CaP$_{4}$ (P2$_{1}$/c), (010) surface plane, 7.7 Å thick film by PBEsol -> surface energy 0.8 J/m2
MgHf3N (Cmcm), (110) surface, 6.3 Å film by PET-OMAD-S (machine-learned potential) -> surface energy 1.9 J/m2
Hf$_{6}$GaBi$_{2}$ (P$\bar{6}$2m), (10$\bar{1}$0) surface plane, 19.7 Å thick film by HSE06 (remark: doubtful: it includes the strain energy of another functional's geometry) -> surface energy 1.5 J/m2
TaRh (P4/nmm), (001) surface plane, 6.0 Å thick film by HSE06 (remark: doubtful: it includes the strain energy of another functional's geometry) -> surface energy 3.3 J/m2
Sc$_{3}$CuAl$_{2}$ (P4/mmm), (101) surface plane, 15.3 Å thick film by PBEsol -> surface energy 1.7 J/m2
Co2Cu2Al (R-3m), (10-11) surface, 8.8 Å film by MACE-MPA-0 (machine-learned potential) -> surface energy 1.5 J/m2
K$_{2}$NaCrH$_{6}$ (Fm$\bar{3}$m), (110) surface plane, 5.7 Å thick film by PBEsol -> surface energy 0.5 J/m2
InGaNAs (R3m), (11$\bar{2}$0) surface plane, 9.3 Å thick film by r2SCAN -> surface energy 0.2 J/m2
FeCo$_{4}$ (R$\bar{3}$m), (0001) surface plane, 8.0 Å thick film by SevenNet-l3i5 (machine-learned potential) -> surface energy 2.5 J/m2
Ca2AgAuAs2 (P-6m2), (11-20) surface, 8.8 Å film by PET-MAD-S 1.6 (machine-learned potential) -> surface energy 0.9 J/m2
MgGa$_{2}$GeO$_{6}$ (C2/c), (100) surface plane, 8.3 Å thick film by GAM (remark: doubtful: it includes the strain energy of another functional's geometry) -> surface energy 0.1 J/m2
NiGe$_{4}$ (P4/nbm), (101) surface plane, 7.6 Å thick film by vdW-DF-C09 (remark: doubtful: it includes the strain energy of another functional's geometry) -> surface energy 0.9 J/m2
MoPd$_{5}$ (Cmmm), (010) surface plane, 5.8 Å thick film by MS-B86bl (remark: doubtful: it includes the strain energy of another functional's geometry) -> surface energy 1.5 J/m2
double perovskite LiLa$_{2}$NbO$_{6}$, (010) surface plane, 11.5 Å thick film by SevenNet-l3i5+D3(BJ) (machine-learned potential) -> surface energy 1.2 J/m2
MnCoGe (P63/mmc), (11-20) surface, 4.0 Å film by PET-OMat-S (machine-learned potential) -> surface energy 1.5 J/m2
Ti$_{3}$Al$_{7}$ (C2/m), (110) surface plane, 7.5 Å thick film by r2SCAN+rVV10 (remark: doubtful: it includes the strain energy of another functional's geometry) -> surface energy 2.0 J/m2